[RPBE//rev-vdW-DF2] the reaction Ta(CH3)3Cl2* + H* → Ta(CH3)2Cl2* + CH4* on N-terminated ε-TaN(10-11) (remark: a lower path, on which other bonds change too, may exist; a much lower path may exist): activation barrier from reactants adsorbed at infinite separation = 1.71 eV
[DFT (LDA)] H-doped perovskite BaTiO3 (2 interstitial H, 1 Ba-site vacancy in 8 formula units), minimum-energy configuration among those sampled, fully optimized, P1 symmetry, a ≤ b ≤ c in pseudocubic notation (remark: the same calculation in PBEsol on the r2SCAN+rVV10 structure missed its lab check): optical dielectric constant ε_opt (E ∥ a) = 6.15, ε_∞ along b = 5.73, optical permittivity ε_∞ along c = 5.68
[transition-state theory on optB88-vdW//r²SCAN+rVV10] dried non-crystalline SiO2 featuring exposed, strained Si sites and free OH groups at an areal density of 1.4 nm⁻², reaction SiHCl3 → SiHCl2* + Cl* (opening one of the surface's Si-O bonds), at a gas pressure of 10 Pa, in a 1.45 nm² simulation cell (remark: r2SCAN+rVV10 missed its lab check on sticking probabilities; one patch of a glass that a learned potential made; the slab has a lower form): Arrhenius activation energy of the reaction from the adsorbed state at 250 °C = 0.44 eV, base-10 logarithm of the unimolecular rate constant from the adsorbed state in s⁻¹ at 250 °C = 7.3, base-10 logarithm of the reverse rate coefficient in s⁻¹ at 250 °C = 1.4, log₁₀ of the forward reaction rate per surface site (s⁻¹) at 250 °C, back reaction ignored = 1.6
[hybrid DFT (HSE06)] m-hafnium dioxide, (Sn_Hf + V_O) complex, O sublattice position coordinated by 3 Hf atoms, mean separation 2.08 Å, total spin magnetization 1 μB (charge state -1), 0 μB (charge state -2) (remark: the host also self-traps holes; such energies were too low in their lab check): E_em for hole capture at q = -2 (vertical, if radiative) = 4.33 eV
[HSE06+rVV10 on r²SCAN+rVV10 geometries] single Ti atom on freestanding 1H-WS2 monolayer with an S divacancy formed by removing the top and bottom S atoms of one column (remark: the same calculation in r2SCAN+rVV10 missed its lab check): binding strength at the deepest site, measured from the isolated atom (positive if bound) = 4.38 eV, E_TS (through-sheet penetration, free atom = 0) = -0.12 eV, energy relative to an adatom on the pristine sheet at its deepest site = -2.73 eV, energy of the penetration transition state referenced to the adatom on the pristine sheet = 1.53 eV
[PBEsol on rescaled r²SCAN geometries] Cu (copper) (Fm-3m, no. 225), cleavage fracture on a (111) plane decorated with Ta_Cu substitutional defects, 4.52 Ta atoms/nm² (1 per 4 primitive surface cells), charge-neutral supercell, cleaved between atomic layers 2.06 Å apart (remark: not checked against measurements): change in the work of rigid separation from the pure host value, per tantalum atom = 0.13 eV, maximum traction under rigid separation (estimated at the r2SCAN peak-traction opening) = 24.5 GPa, estimated change in peak cohesive stress (σ_max − σ_max,pure)/σ_max,pure at the r2SCAN peak-traction opening = 3.1 %
[optB88-vdW//r²SCAN+rVV10] clean (0001) surface of ruthenium, reaction MoCl5 → MoCl4* + Cl* at a full inhibitor layer of acetylacetone (enol) (bound by Hacac → C5H7O2* + ½ H2; 2.5 per nm²), less one molecule per cell,, cell footprint 1.57 nm² (remark: not checked against measurements): reaction energy to the adsorbed products, relative to the separated reactants = -4.58 eV
[PBE0-D3(BJ)] gas-phase reaction Nb(NtBu)Et3 → Nb(NtBu)HEt2 + C2H4 (remark: not checked against measurements): ΔH(298 K) of reaction = 129.3 kJ/mol, reaction entropy at 298 K and 1 bar = 129 J/(mol K)
[DFT (r2SCAN)] HfZrO4 (Pc), Al on Hf's site next to a vacancy of O, an ordered alloy, in its lowest form at each charge (remark: not checked against measurements): (0/-1) charge transition level above the VBM = 3.55 eV, linear pressure coefficient of ε(0/-1) − E_VBM = 7 meV/GPa, pressure coefficient of the energy separation from the (0/-1) level up to the CBM = 6 meV/GPa
[r²SCAN with semicore states] amorphous In2O3, In atom (bonded to 5 O at 2.04 to 2.22 Å) (the lower in coupling of 2 such), melt-quench model no. 1, without defects (remark: such values missed their lab check, which had only other elements; a learned potential made the glass; the sign means little, as η is near 1): ¹¹⁵In NQCC (C_Q) = 244 MHz
[LAK on r²SCAN geometries] amorphous InGaZnO4 of low density (4.75 g/cm³), O atom (bonded to 2 Ga and 1 Zn at 1.83 to 2.00 Å), defect-free, quenched sample 3 (remark: such values missed their lab check; a learned potential made the glass): ¹⁷O C_Q = 5.32 MHz
[transition-state theory on rev-vdW-DF2//r²SCAN+rVV10] hydrogen-terminated 4H-SiC (000-1) with bilayer-height steps, reaction SiH4(g) + H* → SiH3* + H2(g) (exchange with a surface group; the molecule's Si atom gives one of its own H atoms to the leaving group, and takes the surface's) at a surface Si atom at a step's edge, cell cross-section 2.62 nm² parallel to the surface (remark: not checked against measurements): base-10 logarithm of the per-site rate (s⁻¹, per free site) of barrier crossing from the gas at 1 Torr and 1100 °C = -1.8, base-10 logarithm of the per-site rate (s⁻¹, per free site) of barrier crossing from the gas at 1 Torr and 1350 °C = -0.5, base-10 logarithm of the per-site rate (s⁻¹, per free site) of barrier crossing from the gas at 1 Torr and 1600 °C = 0.4
[HSE06-D3//r²SCAN+rVV10] PEt3 adsorbed on hydroxylated α-Al2O3(0001), with 15.3 bridging OH per nm², coverage 0.73 per nm², intact (remark: not checked against measurements): adsorbate binding energy E_b (more negative = stronger binding) = -0.88 eV
[ωB97M-V without VV10//ωB97X-D3(BJ)] gaseous RhCp(CO)(PF3), name: carbonyl(cyclopentadienyl)(trifluorophosphine)rhodium (remark: not checked against measurements): static isotropic electronic polarizability α_iso = 18.5 Å³
[ωB97M-V//ωB97X-D3(BJ)] gaseous SnF4(py), name: tetrafluoro(pyridine)tin: carbon 2p content of the orbital vacated by vertical electron removal = 97 %, r_rms of the orbital vacated on vertical ionisation = 1.7 angstrom
[RPBE ΔSCF on r²SCAN+rVV10 geometries] clean (110)-oriented NiAl surface, C atom (bonded to 2 H, N and C; one of 2 alike) of intact adsorbed SiH3(NEt2), adsorbed at an areal density of 1.08/nm² (remark: its lab check passed, but had no case like this; the hole is probably overscreened in this small cell): binding energy E_b of the carbon 1s level with respect to the Fermi energy after calibration to one experimental line = 285.88 eV
[r²SCAN molecular dynamics] bare Si(100), with buckled dimers (p(2×2)), recoil ejection of Si from the surface, kick 25° from the outward normal at a random open azimuth to the Si atom, which has 3 Si-Si bonds to the surface and is outermost, 1.18 nm² cell at 0 K, one trajectory after a recoil of 9.555 eV: sphere-integrated magnetic moment on the Si after 7.89 fs = 0.00 μ_B, sphere-integrated magnetic moment on the Si after 15.16 fs = 0.00 μ_B, sphere-integrated magnetic moment on the Si after 23.26 fs = 0.14 μ_B, sphere-integrated magnetic moment on the Si after 34 fs = 0.31 μ_B, sphere-integrated magnetic moment on the Si after 46.1 fs = 0.37 μ_B, sphere-integrated magnetic moment on the Si after 61.23 fs = 0.43 μ_B
[rev-vdW-DF2] Al(C2H5)2Cl* dissociation into Al(C2H5)Cl* and C2H5* on the Al/Ir-terminated IrAl(110) surface: breaking Al-C bond distance at the TS = 2.82 angstrom, ν‡ (magnitude of the imaginary frequency, fixed slab) = 28 cm^-1, q_ads(TS), net Bader charge = 0.33 e, ZPE(TS) − ZPE(reactant state) = -0.01 eV
[scalar-relativistic ωB97M-V] isolated neutral Be–Rb diatomic system, pair energy minus the sum of the isolated-atom energies, lowest state found (remark: not checked against measurements): interaction energy at a separation of 0.8 Å = 94.87 eV, interaction energy at a separation of 0.9 Å = 64.61 eV, interaction energy at a separation of 1 Å = 44.18 eV, interaction energy at a separation of 1.1 Å = 30.38 eV, interaction energy at a separation of 1.2 Å = 21.18 eV, interaction energy at a separation of 1.3 Å = 15.09 eV
[r²SCAN with semicore states] amorphous In-Ga-Zn oxide (In:Ga:Zn = 1:2:1), O atom (bonded to 1 In, 1 Ga and 1 Zn at 1.79 to 2.05 Å), defect-free, quenched sample 4 (remark: such values missed their lab check; a learned potential made the glass): ¹⁷O C_Q = 5.01 MHz
[r²SCAN+rVV10] RuCp2 adsorbed on bare C54-TiSi2(001), coverage 0.64 per nm², intact (remark: partly dissociated, with a bond stretched by over 18%; the thin slab distorts; the surface is metastable, as it has a lower form): surface deformation energy = 0.25 eV, adsorbate distortion energy = 5.11 eV, adsorbate-surface interaction energy relative to the deformed fragments = -7.60 eV, E_ads,nl (nonlocal dispersion part of the adsorption energy) = -0.71 eV
[PBE0-D3(BJ)//ωB97X-D3(BJ) (ωB97X-V for some structures)] the product complex of the gas-phase ligand exchange MoF5 + Al(CH3)2Cl → MoClF4 + Al(CH3)2F, doublet (remark: not checked against measurements): enthalpy relative to the separated reactants at 298 K = -162.0 kJ/mol
[DFT (r2SCAN)] Mo (Im-3m), H-N pair (interstitial H and interstitial N), 108-site supercell, 2.50 Å apart, sharing 2 host neighbours, H beside 4 Mo, N beside 6 Mo: V_rel(pair) − ΣV_rel(isolated defects) = 0.0 Å³, maximum displacement d_max of the host atoms = 0.36 angstrom, net Bader charge of hydrogen = -0.52 e, closest H-Mo contact = 1.84 angstrom, net Bader charge of nitrogen = -1.50 e, closest N-Mo contact = 1.94 angstrom
[PBEsol + harmonic transition-state theory on rescaled r²SCAN geometries and vibrations] TiAlN2 (I41/amd), F migration by the interstitial mechanism, at rest F takes a site of N and pushes that atom out, in the fastest direction, along [001], under 1 bar of F2, as if the solution stayed dilute and no compound formed (remark: not checked against measurements; reaching this path from the most stable site may cost more): log10 P (permeability in atoms/m/s, T = 100 °C) = -24.3, log10 P (permeability in atoms/m/s, T = 400 °C) = -5.9, log10 P (permeability in atoms/m/s, T = 800 °C) = 2.8